{"formula": "stannite CuZn₂GaSe₄", "xc": "r2SCAN meta-GGA", "density [g/cm³]": 5.41, "energy relative to the most stable decomposition products [meV atom⁻¹]": 4, "energy of cohesion [eV/atom]": 3.18}
{"formula": "Sc2TiN3", "sg": "P-3m1", "xc": "r2SCAN meta-GGA", "density [g/cm³]": 4.68, "energy relative to the most stable decomposition products [meV atom⁻¹]": 1, "energy of cohesion [eV/atom]": 6.62, "electronic DOS g(E_F) [per eV per atom]": 0.22}
{"formula": "Sc₂V₂O₇", "sg": "C2/m, monoclinic", "xc": "r2SCAN+U", "bulk modulus B [GPa]": 152}
{"formula": "LiTcO₄·3H₂O", "sg": "P6₃mc, hexagonal", "xc": "HISS", "band gap calculated with HISS [eV]": 5.66, "calculated excess of the smallest direct bandgap over the fundamental bandgap at the HISS level [eV]": 0.03}